| Compound | Symmetry | Functional | E_CBM − E_pin for n-type doping [eV] | p-type doping limit relative to the valence band maximum [eV] | Doping limit (lesser of n-type and p-type) [eV] |
|---|---|---|---|---|---|
| Be2SeS | P-4m2 | the study of doping limits (r2SCAN, against HSE06's band edges) | 0.02 | -0.48 | -0.48 |
| copper cadmium indium sulfide CuCd2InS4 | Cm | the study of doping limits (r2SCAN, against HSE06's band edges) | -0.11 | 0.44 | -0.11 |